{"compound": "third transition state in the aqueous cleavage of the Si-P bond of SiH2(OH)-PH2 (a cluster model of phosphorus-doped silicon) by OH⁻ with N(CH3)4⁺", "system": "3 further explicit waters, etchant at 1 mol/L, its parts already together, associative path; at this point: H transfer", "method": "B3LYP-D4/C-PCM", "length of the Si–P bond to the leaving group [Å]": 4.111, "abs(ν_imag) [cm-1]": 1192}
{"compound": "a-HfOF2", "system": "reaction Hf* + 4 F* + 3 HI(g) → Hf vacancy + HfFI3(g) + 3 HF(g) at a top Hf atom (originally bonded to 6 F), 1.39 nm² surface cell", "method": "RPBE//r2SCAN+rVV10", "remark": "r2SCAN+rVV10 missed its lab check on which materials etch; one site of one small amorphous model", "overall reaction energy per removed atom [eV]": 1.86}
{"compound": "amorphous SiO2 surface with an OH density of 4.1 nm⁻²", "system": "reaction O-H* + O-GeF3* → (O)2GeF2* + HF (later ligand exchange; following O-H* + GeF4 → O-GeF3* + HF; the grafted Ge is bonded to one O and one OH of the surface), 1.45 nm² surface cell", "method": "HSE06-D3(BJ)//r2SCAN+rVV10", "remark": "not checked against measurements; one patch of a glass that a learned potential made", "reaction energy to the separated products [eV]": 0.52, "energy of reaction to the adsorbed products (desorption not included) [eV]": 0.38, "energy of desorption of the gaseous product [eV]": 0.13}
{"compound": "N_Si close to the SiO2–Si(001) interface", "system": "1.5 Å into the Si from interface 2, at a site bonded to 2 O + 2 Si, Fermi level at the VBM of Si, against N2 molecules and Si", "method": "HISS", "remark": "one site in one model; not checked against measurements", "defect formation energy in charge state -2 [eV]": 7.55}
{"compound": "reaction Rh(Me-amd)(CO)2* → Rh(Me-amd)(CO)* + CO* on Rh(111) precovered with 23.5 B per nm²", "system": "1.57 nm² cell, Me-amd: N,N'-dimethylacetamidinate", "method": "RPBE//rev-vdW-DF2", "remark": "the surface itself rearranges; an adsorbed state may be short-lived; the layer has a lower arrangement that the search missed; the search may have missed a lower arrangement of the layer", "E_TS − E_IS, with the adsorbed reactant as initial state [eV]": 0.98}
{"compound": "polar orthorhombic (Pca21) HfO2 with Ce on 12.5% of the cation sites", "system": "ε = +2% (biaxial), (111) film, Hf28Ce4O64 SQS supercell, uniform P reversal, spacer and polar layers trading places", "method": "HSE06 on r2SCAN+rVV10 geometries", "remark": "not checked against measurements; may be too low, as this method's own top may lie elsewhere; another path to the same state is lower", "activation barrier for ferroelectric switching [meV per formula unit]": 20.1}
{"compound": "a-GaZnO (Ga:Zn = 1:1)", "system": "Zn atom (bonded to 3 O; to 4 O without the defect; 2.53 Å from the defect) at an O vacancy (charge 0; the missing O was bonded to 2 Ga and 1 Zn; nearest metals Ga at 1.5 Å, Ga at 1.7 Å, Zn at 2.5 Å, Ga at 3.5 Å and Ga at 3.8 Å)", "method": "HSE06 on r2SCAN geometries", "remark": "such values missed their lab check; a learned potential made the glass", "QCC C_Q for Zn-67 [MHz]": 45.7}
{"compound": "Zn2SnO4 (P4122) with 6.25% of the Zn sites occupied by Ga (1.5×10²¹ cm⁻³)", "system": "ordered neutral dopants, site CN = 6 (O neighbors), undoped-host lattice (r2SCAN), site sym. 2, w/o SOC", "method": "r2SCAN", "remark": "the same calculation in HSE06 missed its lab check; another form is close in energy, and other methods may prefer it", "Burstein–Moss shift ΔE_BM (undoped host, rigid bands, same electron concentration) [eV]": 1.375, "m*_opt (undoped host, rigid bands, same electron concentration) [mₑ]": 0.471, "ħω_p (unscreened, undoped host in the RBA, equal electron density) [eV]": 2.13}
{"compound": "rhombohedral barium titanate", "space_group": "R3m", "system": "iridium incorporated on the titanium sublattice (Ir_Ti), chemical potentials referenced to the elemental phases", "method": "r2SCAN with HSE06 band edges", "remark": "not checked against measurements", "formation energy with the Fermi level at midgap [eV]": 8.05, "favored charge state for the Fermi level at the gap center [e]": -1}
{"compound": "Si(100) 2×1 with both atoms of every dimer bearing one F", "system": "etch step Cl(g) → Cl (on its neighbour Si), with none of the surface's bonds parted (the first reaction of Cl• near the Si-Si back bond of (*Si)2SiF2; once the site has reacted with 1 F2), 1.18 nm² surface cell", "method": "r2SCAN+rVV10", "remark": "its electronic state is in doubt; the etchant has already bound at the start; the saddle may be that of another motion; without the halogen atom's spin-orbit coupling", "zero-point correction to the apparent activation barrier, measured from the separated reactants [eV]": 0.00}
{"compound": "amorphous In-Ga-Zn oxide (In:Ga:Zn = 1:4:1)", "system": "In atom (neighbours O at 2.05, 2.06, 2.06, 2.27 and 2.57 Å; H at 2.20 Å; nearest metal Ga at 3.18 Å; 2.2 Å from the defect) at an O vacancy holding one H (charge 0; as H on metal; the missing O was bonded to 1 In and 2 Ga; nearest metals Ga at 1.7 Å, Ga at 1.9 Å, In at 2.4 Å, Ga at 3.4 Å and Zn at 3.5 Å)", "method": "LAK on r2SCAN geometries", "remark": "a learned potential made the glass; it may ionize in a larger cell; this form is never the stable one in HSE06", "atomic s spin population ρ_s in the PAW sphere [electrons]": 0.008, "spin-up minus spin-down p occupancy of the atom's PAW sphere [electrons]": 0.009, "local d spin magnetization in the PAW sphere [electrons]": 0.003}
{"compound": "Zn4SeS3", "space_group": "P-43m", "system": "C on Se's site, an ordered alloy", "method": "DD-RSH-CAM", "shortest C–Zn separation, defect charge 0 [Å]": 2.11, "C displacement from the ideal lattice site, charge state 0 [Å]": 0.02, "shortest C–Zn separation, defect charge -1 [Å]": 2.01, "C displacement from the ideal lattice site, charge state -1 [Å]": 0.02, "shortest C–Zn separation, defect charge -2 [Å]": 1.95, "C displacement from the ideal lattice site, charge state -2 [Å]": 0.01}